First-principles data

CoMoNb₂ (Fm3̄m, #225)
functional: rev-vdW-DF2
magnetization M: 0.27 μ_B/atom

Pt₂La₂SbP (P3m1, #156), neutral missing Sb atom, 24-atom supercell
functional: r2SCAN
average outward displacement of the defect's nearest neighbors: -0.967 Å
max. displacement of host atoms: 0.968 Å

Hg₃Cd₂Se₂Te₃ (Cm, #8), neutral missing Te atom (next to 4 Cd), 30-atom simulation cell, with respect to the elemental phases
functional: HSE06
remark: doubtful: it includes the strain energy of another functional's geometry
E_form: 2.68 eV

Hg₄CdSSe₄ (I4̄m2, #119), (100)-oriented surface, 8.6 Å slab
functional: HISS
ionization potential: 6.22 eV

Sn₂PdMg₂ (I4₁/amd, #141), (001)-oriented surface, 14.7 Å slab
functional: PBEsol
density of states N(E) averaged over approximately EF ± 0.2 eV: 0.426 states/eV per atom

geikielite (MgTiO3) (R-3)
functional: AM05
calculated largest spacing between adjacent energy levels near the Fermi level: 3.648 eV
calculated energy gap between occupied and unoccupied states: 3.648 eV
observed: band gap 3.7 eV (298 K)

La4Pt3Zn (Pmm2), neutral La vacancy (next to 3 Pt and 4 Zn), 32-atom cell, from the pure elements
functional: SOGGA
remark: doubtful: it includes the strain energy of another functional's geometry
E_form: 2.94 eV

Y₆N₅F (C2/m, #12)
functional: HSE06
remark: doubtful: it includes the strain energy of another functional's geometry
formation energy from the elements: -1.99 eV atom⁻¹